First-principles data

NiAgBi4 (P4/mmm) | OFR2 | density of electronic states g(E) within roughly 0.2 eV on either side of the Fermi level: 0.387 states/eV per atom
CuSiSr<sub>2</sub> (Amm2) | rev-vdW-DF2 | density of electronic states g(E) within roughly 0.2 eV on either side of the Fermi level: 0.568 states/eV per atom | ⟨v<sub>F</sub>⟩: 3.471 10⁵ m/s